Simulation summary

Within r²SCAN, Zn2PdPt5 (space group Pbam) is found to have a lattice constant a of 5.504 Å, a b-axis length of 11.01 Å and a c lattice constant of 3.892 Å. Within PET-OMat-S (machine-learned potential), a neutral V-on-Zn antisite in VPd9Zn2 (space group P4/mmm) (48-atom cell, from the pure elements) is found to have a ΔEf of 0.0 eV. Within HISS, the (010) surface of Pd3Au4Cu (space group C2/m) (4.0 Å film) is found to have a computed Eg of 0.0 eV. A neutral Al-on-Li antisite (AlLi) (next to 8 Al, 2 Li and 2 Mg) in Al4MgLi3 (space group P-4m2) (cell size N_atoms = 32) was studied in r²SCAN (remark: doubtful), where its near-Fermi-level density of states (DOS, window half-width ≈ 0.4 eV) equals 0.336 states/eV per atom. Within PBEsol, ordered ZrIn0.5Al0.5 (space group P4/mmm) (remark: without LO-TO splitting) is found to have an ω_max(Γ) of 308 cm^-1. Within rev-vdW-DF2, a neutral Be vacancy in BeH2 (space group I-42d) (48-atom cell) is found to have a computed widest band gap in the vicinity of the Fermi level of 4.008 eV and a computed E_LUMO − E_HOMO of 4.008 eV. Within EV93, substitutional Bi on the S site (BiS) (site 2 of 3) in Sr2SiS4 (space group P2_1/m) (on 1 of 16 sublattice sites) is found to have a net spin magnetisation per cell of 1 μ_B and a largest on-site spin moment of 0.377 μ_B. Within PBEsol, substitutional Mn on the Pt site (MnPt) in NiAs-type SnPt (dopant: Mn, 25%) is found to have a near-Fermi-level density of states (DOS, window half-width ≈ 0.4 eV) of 0.429 states/eV per atom, a spin polarisation of the electronic states near the Fermi level of -7.99 %, a net spin magnetisation per cell of 3.067 μ_B and a largest on-site spin moment of 3.172 μ_B. Within HSE06, substitutional Cd on the Ga site (CdGa) in Ti2Ga2O7 (space group P2_1/c) (on 1 of 8 sublattice sites) is found to have a computed widest band gap in the vicinity of the Fermi level of 2.592 eV, a computed E_LUMO − E_HOMO of 2.225 eV, a net spin magnetisation per cell of 1 μ_B and a largest on-site spin moment of 0.752 μ_B. Within optPBE-vdW, a neutral Ca monovacancy (VCa) in AgNiCa2C (space group P4/mmm) (supercell size: 30 atoms, reference: pure elements) (remark: doubtful: it includes the strain energy of another functional's geometry) is found to have a ΔEf of 3.0 eV. The (0001) surface of YHg3 (space group P63/mmc) (9.7 Å film) was studied in HSE06 (remark: doubtful), where its near-Fermi-level density of states (DOS, window half-width ≈ 0.2 eV) equals 0.676 states/eV per atom. YAu2Al4Si (space group P4/nmm) was studied in r²SCAN-L, where its near-Fermi-level density of states (DOS, window half-width ≈ 0.4 eV) equals 0.219 states/eV per atom. Ni6Ru8IrCu (space group C2/m) was studied in PBEsol, where its K0 equals 285 GPa. Within r²SCAN, Bi4RhLa2 (space group P-4m2) is found to have a lattice constant a of 4.650 Å and a c lattice constant of 9.929 Å. The (11-20) surface plane of ordered Mg0.4Cd0.6S0.6Te0.4 (space group R3m) (6.4-Å-thick slab) was studied in WC, where its valence band maximum below the vacuum level equals 5.4 eV. Within HSE06, Pt substituting for Pd in MgPd2Cu (space group P4/mmm) (1 in 16) is found to have a substitution energy E_sub of 0.0 eV. Within PBEsol, the (10-10) surface plane of Al6CoGe2 (space group P-62m) (23.0-Å-thick slab) is found to have a surface energy σ of 0.9 J/m². Bi4Sc3ZrCd4 (space group I-42m) was studied in vdW-DF-cx, where its near-Fermi-level density of states (DOS, window half-width ≈ 0.4 eV) equals 0.581 states/eV per atom. Within MACE-MPA-0 (machine-learned potential), the (110) surface plane of GaIrRuV (space group F-43m) (8.5-Å-thick slab) is found to have a surface energy σ of 1.8 J/m². S substituting for P in HgSbP (space group P3m1) (1 in 24) was studied in BLYP, where its near-Fermi-level density of states (DOS, window half-width ≈ 0.4 eV) equals 0.302 states/eV per atom. Ba4Ca8AlPb3 (space group Cm) was studied in HSE06 (remark: doubtful: it includes the strain energy of another functional's geometry), where its ΔEf equals -0.4 eV per atom. Substitutional Ti on the Ga site (TiGa) in L21 GaCo2Fe (on 1 of 8 sublattice sites) was studied in PBEsol, where its substitution energy E_sub equals 0.0 eV. Within r²SCAN, the (11-20) surface plane of ordered Mg0.5Hg0.5Te (space group P3m1) (6.9-Å-thick slab) is found to have a surface energy σ of 0.2 J/m². Within HSE12, the (11-20) surface plane of VScB4 (space group P6/mmm) (4.5-Å-thick slab) is found to have a computed Eg of 0.0 eV. Within HSE12s, the (110) surface plane of InNb3 (space group P4/mmm) (12.0-Å-thick slab) (remark: doubtful: it includes the strain energy of another functional's geometry) is found to have a surface energy σ of 2.1 J/m². Within PBEsol, the (110) surface plane of SnRuMnTi (space group F-43m) (8.7-Å-thick slab) is found to have a magnetization M of 0.4 μB per atom. Within PBEsol, Zn2AlBa12 (space group I4/m) is found to have a K0 of 12 GPa. A neutral Sn-on-Co antisite (9-fold site) in HfCoSn (space group P-62c) (36-atom cell) was studied in HSE06, where its near-Fermi-level density of states (DOS, window half-width ≈ 0.4 eV) equals 0.337 states/eV per atom. Within PBEsol, the (110) surface plane of body-centered tetragonal elemental gallium (18.0-Å-thick slab) is found to have a vacuum work function of 4.3 eV. Experimentally, Ga (Cmce) has a work function of 4.12 eV (photoelectric). The (100) surface plane of K2HOCl (space group P2_1/m) (12.1-Å-thick slab) was studied in r²SCAN, where its CBM depth below vacuum equals 0.5 eV. Within HSE06, Pt substituting for Fe in rhombohedral BiFeO3 (space group R3c) (1 in 8) (remark: doubtful: it includes the strain energy of another functional's geometry) is found to have a substitution energy E_sub of 4.6 eV. Within PET-OMat-S (machine-learned potential), VTiHfSi2Ge (space group Pmmn) is found to have a ΔEf of -0.4 eV per atom.